Simulation summary

When rhombohedral AlCo₃Y₂ [R-3m] is calculated with HSE06, the lowest optical phonon at the zone centre (negative if imaginary) is 76.29 cm⁻¹.
We ran HSE06 on WMo2Pt [P42/mmc] (remark: doubtful: it includes the strain energy of another functional's geometry) and found that its formation energy is -0.02 eV/atom.
We ran HSE06 on tetragonal Ga₂AgSc [P4/mmm] (remark: without LO-TO splitting) and found that its highest zone-center phonon frequency is 240 cm-1.
We ran LDA on CdBr2 [R-3m] and found that its volume is 25.8 Å³/atom.
When AlRhF6 [R-3] is calculated with RPA@r2SCAN, the formation energy is -2.67 eV/atom.
When orthorhombic CdHg₃SeTe₃ [Pmm2] is calculated with PET-MAD-S 1.6+D3(BJ) (machine-learned potential), the shear modulus (Hill average) is 11.63 GPa, the Young's modulus (Hill average) is 31.97 GPa, the Poisson's ratio (Hill average) is 0.375, the longitudinal speed of sound in a polycrystal is 2.816 km/s, the transverse speed of sound in a polycrystal is 1.260 km/s and the elastic Debye temperature is 131.5 K.
When rhombohedral CrTa₄ [R-3m] is calculated with MACE-MPA-0 (machine-learned potential) (remark: without LO-TO splitting), the highest zone-center phonon frequency is 211 cm-1.
When W3V [P4/mmm] is calculated with TM, the mean Fermi velocity is 6.896 10⁵ m/s.